First-principles data

| Crystal | Space group | Case | Theory | Result |
|---|---|---|---|---|
| PbAl2Mn2Si | P4mm | ↑↓↑↓ spin stacking of (110) planes | LDA | density 7.160 g/cm³; mean distance to the nearest neighbour 2.473 Å |
| Fe7Co | C2/m | - | MACE-MPA-0 (machine-learned potential) | volume 11.8 Å³ per atom |